Simulation summary

bare amorphous Al2O3, surface Al atom (bonded to 5 O; 2.4 Å below the adsorbate-free surface's top heavy atom) beside reacted AlMe2Cl (split into C2H6Al (on Al and O) and Cl (on Al)), coverage 0.90 per nm² by HSE06 ΔSCF on r²SCAN+rVV10 geometries (remark: its lab check passed, but had no case like this; one small patch, and a learned potential made the glass; other products may be lower) -> Al 2p3/2 CLS relative to the substrate component 0.04 eV